Calculated properties

Crystal & Symmetry & Case & Theory & Remark & Result \\
\hline
AlWCN & P3m1, #156 & - & PBE & - & V/N 12.0 Å³ per atom \\
CrSiTe₃ & - & two-dimensional structure & HSE06 & doubtful: the step to a band edge, which was taken from another method's bands, may not hold here & electron affinity 4.23 eV \\
HgTiO₂Cl₂ & - & two-dimensional structure & LDA & doubtful & valence band maximum below the vacuum level 7.87 eV \\
MgO & - & (001)-oriented film, thickness ~8 Å, Cd replacing the outermost Mg atoms & LDA & - & mean nearest-neighbour (NN) spacing 2.087 Å; thickness excluding van der Waals radii 6.934 Å; nearest-neighbour separation between a substitutional atom and the host film 2.092 Å \\
Ti2MoSi6 & C222 & (001) surface, 13.0 Å film & PET-MAD-S 1.6 (machine-learned potential) & - & E_surf 1.93 J/m² \\
EuMnCoAs2 & I-4m2 & (100) surface, 7.9 Å film & PBEsol & - & E_vac − EF 4.00 eV \\
ordered PbSn₂Se₁.₅Te₁.₅ & P2/m, #10 & tin-site bismuth (Bi_Sn) (site 2 of 2), substitution level 1/8 & r2SCAN & doubtful: the cells may differ in a second way, such as a distortion that only some of them made, so their differences needn't come from the stated change & theoretical largest energy gap near the Fermi level 0.235 eV \\
B2 CsCl & - & neutral cesium self-interstitial (Csᵢ), 32-atom supercell, Cs-rich conditions & PBE+D3(BJ) & doubtful: it includes the strain energy of another functional's geometry & formation energy E_f 4.97 eV \\
Mg₂PCl(112̄0) surface & P3m1, #156 & 4.0 Å slab & PBE & - & mean nearest-neighbour (NN) spacing 2.468 Å; separation of the film's two opposite outermost atomic planes 2.259 Å; separation of the closest pair of atoms 2.448 Å \\
ordered Mg₀.₅Zn₀.₅O(0 1 0) surface & Cm, #8 & 5.0 Å slab & rigid-ion Morse (force field) & - & E_surf 1.28 J/m² \\
ZnCdTiSnO₆ & R3, #146 & - & LDA & - & V/N 11.2 Å³ per atom \\
ilmenite-type LiAsO₃ & - & arsenic-site germanium (Ge_As), substitution level 1/8 & PBEsol & - & net spin magnetic moment per cell 0.991 Bohr magnetons; maximum local spin moment 0.096 Bohr magnetons \\